* wurtzite ZnO (P63mc), Mg on Zn's site next to a vacancy of Zn, charge +1, spin 3/2, about Cs symmetry, nucleus: Zn with 4 O at 1.94 to 2.00 Å, 2.0 Å from the atom with the most spin, mean of 2 alike, the higher in isotropic coupling's size of 2 such: DD-PBE0 on HSE06 geometries (remark: the isotropic part lacks core polarization) a_iso(⁶⁷Zn) -6.37 MHz, b(⁶⁷Zn) (hyperfine convention A∥ = a + 2b) -0.64 MHz
* IGZO (P2/m), O–Hf defect pair (O(i)–Hf(In)), Ga and Zn ordered in rows, charge 0, spin 1/2, on the In site with 6 O at a mean 2.19 Å, about Cs symmetry, nucleus: Zn with 6 O at 2.02 to 2.26 Å, 2.07 Å from the atom with the most spin: r2SCAN on HSE06 geometries (remark: this charge is never the stable one; the isotropic part lacks core polarization) a_iso(⁶⁷Zn) -20.7 MHz, b(⁶⁷Zn) (hyperfine convention A∥ = a + 2b) 0.80 MHz